Mn$_2$Th$_4$Sb$_3$N$_4$ (I4/mmm, #139); DFT (r2SCAN); ρ 8.52 g/cm^3; E$_{hull}$ (compound itself excluded from the hull) 5 meV/atom; cohesive energy per atom 5.83 eV/atom; DOS(E$_F$) 0.16 per eV per atom
CaAuZn (Pnma, #62); DFT-PBE; ρ 7.69 g/cm^3; E$_{hull}$ (compound itself excluded from the hull) -38 meV/atom; cohesive energy per atom 2.65 eV/atom; DOS(E$_F$) 0.54 per eV per atom
Ag$_2$PdBr$_6$ (R-3, #148); rev-vdW-DF2; ρ 5.73 g/cm^3; E$_{hull}$ (compound itself excluded from the hull) -18 meV/atom
NaFePO$_5$ (P1, #1); r2SCAN+U; ρ 3.20 g/cm^3; E$_{hull}$ (compound itself excluded from the hull) 84 meV/atom
BaPtGe (P2$_1$3, #198); DFT-PBE; ρ 8.41 g/cm^3; E$_{hull}$ (compound itself excluded from the hull) -180 meV/atom; cohesive energy per atom 4.63 eV/atom; DOS(E$_F$) 0.223 per eV per atom
Fe$_3$Se$_5$S (Pmn2$_1$, #31); DFT (r2SCAN); ρ 6.87 g/cm^3; cohesive energy per atom 3.61 eV/atom
cobalt(III) oxyhydroxide (Pmn2$_1$, #31), no spin; r2SCAN+rVV10; ρ 5.64 g/cm^3; cohesive energy per atom 4.55 eV/atom [lab value: CoO(OH) (R-3m): density 4.6 g/cm³]
KAg$_8$Mn$_4$Cl$_{24}$ (C2/m, #12); r2SCAN+U+rVV10; ρ 3.58 g/cm^3; E$_{hull}$ (compound itself excluded from the hull) 50 meV/atom; DOS(E$_F$) 0.43 per eV per atom
tantalum dioxide fluoride (P4/mmm, #123); DFT (r2SCAN); ρ 6.37 g/cm^3; E$_{hull}$ (compound itself excluded from the hull) 132 meV/atom; cohesive energy per atom 6.71 eV/atom
aurous bromide (Cmcm, #63); r2SCAN+D4; ρ 7.87 g/cm^3; E$_{hull}$ (compound itself excluded from the hull) 62 meV/atom [lab value: AuBr (phase not stated): density 7.9 g/cm³]
bismuth triselenide (Fddd, #70); r2SCAN+rVV10; ρ 7.08 g/cm^3; E$_{hull}$ (compound itself excluded from the hull) 26 meV/atom; cohesive energy per atom 3.05 eV/atom [lab value: Bi2Se3 (R-3m): cohesive energy 2.62 eV per atom (heats of formation); Bi2Se3 (paraguanajuatite, R-3m): density 7.704 g/cm³ (X-ray density from synthetic cell, X-ray cell)]
YFe4Ge2 (P42/mnm); DFT (r2SCAN); ρ 7.14 g/cm^3; E$_{hull}$ (compound itself excluded from the hull) 69 meV/atom; cohesive energy per atom 4.64 eV/atom; DOS(E$_F$) 0.51 per eV per atom